First-principles data

L12 YbIn3
functional: r2SCAN
calculated electronic band gap: 0.00 eV

Ba2Pt3O8 (C2/m), (110) surface, ending in O over O and Ba, from the bulk band edges
functional: HSE06
electron affinity (EA): 1.74 eV

pyrochlore lanthanum zirconate, neutral vacancy on the O sublattice, 48f position, fractional coordinates 0.42, 0.12, 0.12, oxygen-rich environment
functional: r2SCAN
formation energy: 6.60 eV

Y5ScN6 (No. 12), Sc antisite on the Y site, Wyck. 4h, x/a = 0, y/b = 0.17, z/c = 0.5, allowed chemical potentials that minimize the defect's E_f
functional: r²SCAN with HSE06 band edges
defect formation energy of the 0 charge state for EF at the valence band edge: 0.36 eV

Sr2Cu2CoO2Se2 (I4/mmm), (001) surface, ending in half a plane of Cu over Se
functional: r2SCAN
displacement of surface copper atoms away from the middle of the slab: -0.57 angstrom

Ba3MgSb2O9 (P63/mmc), N on O's site, site 6h at 0.52 0.04 0.25, in the growth that favours it most
functional: r²SCAN with HSE06 band edges
defect formation energy of the +1 charge state for EF at the valence band edge: 2.43 eV
defect formation energy of the 0 charge state for EF at the valence band edge: 3.06 eV
defect formation energy of the -1 charge state for EF at the valence band edge: 5.18 eV

chalcopyrite BeSiAs2 (I-42d), (101) surface, ending in half a plane of As over Be, from the bulk band edges
functional: HSE06
ionisation energy: 5.08 eV

Ca3Mg3In2Ga (No. 189), (11-21) face, terminated by Mg over Ga
functional: r2SCAN
work function: 3.67 eV

CuGaF6 (C2/m)
functional: r²SCAN+rVV10
magnetic moment per atom: 0.00 Bohr magnetons per atom

KTlO2 (No. 166), vacancy on the O sublattice, at the defect's most favorable μ limit
functional: r²SCAN with HSE06 band edges
defect formation energy with EF halfway between the VBM and CBM: -0.28 eV

LiGeBO4 (I-4), Ge on Li's site
functional: r²SCAN with HSE06 band edges
remark: further charges may be stable
transition level ε(3+/+) measured from the VBM: 2.24 eV
transition level ε(3+/+) measured down from the CBM: 4.55 eV
transition level ε(+/-) measured from the VBM: 4.80 eV
transition level ε(+/-) measured down from the CBM: 1.99 eV

La2Pd4Pt2B (No. 139), (101) face, terminated by LaPd2Pt over B
functional: r2SCAN
half the trace of the surface stress tensor (tensile positive): 3.6 N/m

CrTiTaO6 (No. 102), (100) face, terminated by 3 O over CrTiTa, from the bulk band edges
functional: HSE06
electron affinity (EA): 4.95 eV

In2TeO6 (indium tellurate) (No. 150)
functional: r2SCAN
minimum tellurium–oxygen bond distance d_min: 1.92 angstrom
minimum indium–oxygen bond distance d_min: 2.11 angstrom

2H-tin(IV) sulfide (No. 164), Fe dopant on a Sn site, at the defect's most favorable μ limit
functional: r²SCAN+rVV10 with HSE06 band edges
remark: further charges may be stable
defect formation energy with EF halfway between the VBM and CBM: 1.22 eV

cubic perovskite AgZnF3, (210) face, terminated by AgF over ZnF2 and, on the other side, terminated by ZnF2 over AgF
functional: r2SCAN
energy of occupied surface states above the valence band maximum: 0.85 eV
isotropic part of the mean tensile surface stress: 1.1 N/m